DFT results

Q: What does r²SCAN give for RuAl2Sn4 (P2/m)?
A: The formation energy is 0.0 eV/atom.

Q: What does r²SCAN give for LaTaCuSi (P4/nmm)?
A: The formation energy is -0.4 eV/atom.

Q: What does r²SCAN give for AgTiNbO5 (C2/m)?
A: The formation energy is -2.5 eV/atom.

Task: estimate the r2SCAN+U result for C2 Fe1 Ga1 Li2 O14 Zn6 (Pc, monoclinic).
Answer: formation energy -1.8 eV/atom

Task: estimate the HSE06 result for Cs6MgSc4TiS12 (P2/m).
Answer: formation energy -1.7 eV/atom

Task: estimate the r2SCAN+rVV10 result for NaLiBeS2 (P3m1).
Answer: formation energy -1.3 eV/atom

Q: What does r2SCAN+U give for Mg6 Mn5 Ni4 O20 (C2, monoclinic)?
A: The formation energy is -2.2 eV/atom.

Task: estimate the r2SCAN+rVV10 result for La3 Nb1 S5 (R-3, rhombohedral).
Answer: formation energy -2.0 eV/atom

Q: What does HSE06 give for Cs2CuInCl6 (Fm-3m)?
A: The formation energy is -1.5 eV/atom.

Task: estimate the r2SCAN+rVV10 result for Bi2 Si1 Ta3 (C2/m, monoclinic).
Answer: formation energy -0.1 eV/atom

Task: estimate the r²SCAN result for K1 Li1 O2 (P21/m, monoclinic).
Answer: formation energy -1.4 eV/atom

Task: estimate the r²SCAN result for Ca2 O5 Sc2 (Pnnm, orthorhombic).
Answer: formation energy -3.6 eV/atom

Task: estimate the r²SCAN result for Cr7 N1 (C2/m, monoclinic).
Answer: formation energy -0.1 eV/atom

Q: What does r²SCAN give for In2 N3 Sc2 (R-3m, rhombohedral)?
A: The formation energy is -1.1 eV/atom.

Task: estimate the r²SCAN result for Cr2Nb13O15 (C2/m).
Answer: formation energy -2.2 eV/atom

Q: What does r2SCAN+U give for Mn1 Ni1 O5 Pt1 (Cc, monoclinic)?
A: The formation energy is -1.2 eV/atom.